* hexagonal diamond (carbon), (0001) face, 10.4 Å film, hydrogen-capped: DFT (PBE) E_vac − E_CBM 0.83 eV
* NaBiO2 (001) surface (C2/c), 7.2 Å film: DFT (PBE) E_vac − E_CBM 3.01 eV
* MgHg2Te3 (100) surface (I-4m2), 9.2 Å film: DFT (PBEsol) E_vac − E_CBM 4.18 eV
* stishovite (silicon(IV) oxide), (100) face, 12.7 Å film: PBE+D3 E_vac − E_CBM 3.92 eV; vs experimental value: SiO2 (amorphous): electron affinity = 0.9 eV (298 K)
* Sb4S3Te3 (Cm), sheet, 2 layers: r²SCAN+D4 (remark: doubtful) E_vac − E_CBM 5.31 eV
* NiPtO4 (P2/m), 2D sheet, 1 layer: rev-vdW-DF2 E_vac − E_CBM 7.04 eV
* lithium gallium disulfide (100) surface (Pmn2_1), 13.3 Å film: DFT-LDA E_vac − E_CBM 3.91 eV
* Al2SeS (P6_3mc), 2D sheet, 3 layers: optB88-vdW (remark: doubtful) E_vac − E_CBM 4.59 eV
* CSi3 (11-20) surface (P3m1), 3.4 Å film: PBE+D3(BJ) E_vac − E_CBM 4.44 eV
* YSc2N3 (010) surface (Immm), 6.9 Å film: r2SCAN meta-GGA E_vac − E_CBM 2.88 eV
* GeSi2N4 (010) surface (P2_1/m), 5.9 Å film: DFT-LDA E_vac − E_CBM 4.87 eV
* Ge2Si5C (100) surface (I-4), 13.2 Å film: SCAN E_vac − E_CBM 4.50 eV
* sellaite (magnesium difluoride), (001) face, 10.8 Å film: PBE0@PBE E_vac − E_CBM 1.20 eV
* Ga3SeS2 (C2/m), sheet, 1 layer: r²SCAN+rVV10 E_vac − E_CBM 3.54 eV
* BiSbSeTe2 (P21/m), sheet, 3 layers: r²SCAN+rVV10 E_vac − E_CBM 4.48 eV
* WMoSe4 (C2/m), 2D sheet, 1 layer: DFT-LDA E_vac − E_CBM 4.08 eV
* ZnPTe3 (C2/m), sheet, 2 layers: PBE+D3(BJ) E_vac − E_CBM 4.40 eV
* germanium (111) surface, 16.6 Å film, hydrogen-capped: HSEsol E_vac − E_CBM 4.00 eV
* In2SeS (R3m), sheet, 4 layers: PBE+D3 (remark: doubtful) E_vac − E_CBM 5.24 eV
* InBP2 (11-20) surface (R3m), 3.6 Å film: DFT (PBE) E_vac − E_CBM 3.98 eV
* CdI2-type hafnium(IV) selenide, 2D sheet, 1 layer: rVV10 E_vac − E_CBM 5.03 eV
* gallium monophosphide (110) surface, 3.9 Å film: DFT (PBE) E_vac − E_CBM 3.73 eV; vs experimental value: electron affinity = 3.45 eV (single crystal, (110) face, cleaved surface, approximate preliminary value, photoemission)
* AlAsN2O (010) surface (Cc), 8.7 Å film: r²SCAN+D3(BJ)-ATM E_vac − E_CBM 4.04 eV
* thorutite (thorium titanate), (010) face, 7.6 Å film: r2SCAN meta-GGA E_vac − E_CBM 3.14 eV